Relaxed structures from a DFT study of the gas-phase abstraction Al(CH3)2Cl + GeH3 → Al(CH3)2 + GeH3Cl

They can include metastable forms and fragments. Learned potentials proposed many of the starting structures.

The reactants' complex (1 Al, 2 C, 1 Cl, 1 Ge and 9 H atoms, doublet), relaxed in ωB97X-D3(BJ):
14
pbc="F F F"
Al -0.643 -0.179 -0.447
C 0.438 0.496 -1.925
H 1.016 1.392 -1.642
H -0.223 0.783 -2.762
H 1.138 -0.262 -2.312
C -1.601 0.926 0.845
H -2.549 1.276 0.398
H -1.861 0.37 1.76
H -1.025 1.821 1.133
Cl -1.283 -2.213 -0.606
Ge 1.416 -1.019 1.205
H 2.174 0.271 1.557
H 2.256 -1.994 0.376
H 0.748 -1.667 2.421
